the reaction CHCCCHCHC* → CHCHCCCH* + C* on Ni/Si-terminated NiSi(111) was studied in r2SCAN+rVV10//rev-vdW-DF2 (remark: not checked against measurements; the surface itself rearranges), where its ΔrE for separately adsorbed species equals -0.10 eV. the reaction ring-C6* → chain-C6* on Si-terminated IrSi(011) (axes b < a < c) (chain-C6: a chain of bare carbon atoms, ring-C6: a ring of bare carbon atoms) was studied in optB88-vdW//rev-vdW-DF2 (remark: not checked against measurements), where its ΔrE for separately adsorbed species equals -0.38 eV. the reaction Ru(tmm)(CO)3* + O* → Ru(CH2C(CH)CH2)(CO)3* + OH* on Ru(0001) (tmm: trimethylenemethane) was studied in RPBE//rev-vdW-DF2 (remark: this method puts whole depositions too far uphill; a ligand is bound by another atom than usual), where its ΔrE for separately adsorbed species equals 0.09 eV. CH3NC(CH3)NCH2* + O* → CH3NC(CH3)NCH* + OH* on Ni(111) was studied in rev-vdW-DF2 (remark: not checked against measurements), where its ΔrE for separately adsorbed species equals 0.14 eV.